Calculated properties

r2SCAN gives In2O(AsO4) [P-1] an electron occupation of the 4p subshell per arsenic atom of 1.2, an occupied As 4p band center relative to the valence band maximum of -5.97 eV, an electron occupation of the 2p subshell per oxygen atom of 4.9 and an occupied O 2p band center relative to the valence band maximum of -3.48 eV.